DFT results

According to DFT (r2SCAN), Bi4PdO7 in C2/m has an average net Bader charge per Bi atom of 1.93 e, an average net Bader charge per Pd atom of 0.81 e and an average net Bader charge per O atom of -1.22 e.
At the r²SCAN+U level, CaMg6MnO8 in P4/mmm shows an average Bader volume per Ca atom of 9.7 Å3, an average Bader volume per Mg atom of 4.7 Å3, an average Bader volume per Mn atom of 9.5 Å3 and an average Bader volume per O atom of 14.5 Å3.
At the DFT (r2SCAN) level, VNiRuGa in F-43m shows a calculated energy gap Eg in the insulating spin channel of 0.20 eV.
At the DFT (r2SCAN) level, Zr4TaFe5 in P4/mmm shows an average net Bader charge per Zr atom of 1.23 e, an average net Bader charge per Ta atom of 0.78 e and an average net Bader charge per Fe atom of -1.14 e.